Within a collision-limit estimate on ωB97M(2)//PBE0-D3(BJ), the gas-phase reaction InCl2(dmae) → InCl2 + dmae (dmae: 2-dimethylaminoethoxo) (remark: not checked against measurements) is found to have a log10(k∞,max/s⁻¹) at 200 °C of -23.9, a log10(k∞,max/s⁻¹) at 300 °C of -16.1 and a log10(k∞,max/s⁻¹) at 400 °C of -10.7. the gas-phase reaction BiPh3 → BiPh2 + Ph was studied in a collision-limit estimate on ωB97M(2)//PBE0-D3(BJ) (remark: not checked against measurements), where its log10(k∞,max/s⁻¹) at 200 °C equals -9.3, its log10(k∞,max/s⁻¹) at 300 °C equals -4.1 and its log10(k∞,max/s⁻¹) at 400 °C equals -0.5. Within a collision-limit estimate on PBE0-D3(BJ), the gas-phase reaction SnH3(nPr) → SnH3 + nPr (remark: not checked against measurements) is found to have a log10(k∞,max/s⁻¹) at 200 °C of -10.0, a log10(k∞,max/s⁻¹) at 300 °C of -4.9 and a log10(k∞,max/s⁻¹) at 400 °C of -1.4. the gas-phase reaction [CaEt2]2 → 2 CaEt2 was studied in a collision-limit estimate on ωB97M(2)//PBE0-D3(BJ) (remark: not checked against measurements), where its log10(k∞,max/s⁻¹) at 200 °C equals -7.4, its log10(k∞,max/s⁻¹) at 300 °C equals -2.7 and its log10(k∞,max/s⁻¹) at 400 °C equals 0.6.